## AlIn₂Hf₉ (space group P4/mmm), neutral aluminum-on-indium antisite, 24-atom cell
optB88-vdW results
near-Fermi-level density of states (DOS, window half-width ≈ 0.4 eV): 0.853 states/eV per atom

## Mg4AlSn (space group P4/mmm), neutral Al vacancy, 24-atom cell
DFT-r2SCAN results
near-Fermi-level density of states (DOS, window half-width ≈ 0.4 eV): 0.271 states/eV per atom

## Zr₇C₃N₄ (space group Cm)
DFT (LDA) results
near-Fermi-level density of states (DOS, window half-width ≈ 0.4 eV): 0.246 states/eV per atom

## IrLa₄Se₂S (space group P2/m), neutral selenium-on-sulfur antisite, 32-atom cell
r²SCAN+D3(BJ)-ATM results
near-Fermi-level density of states (DOS, window half-width ≈ 0.4 eV): 0.646 states/eV per atom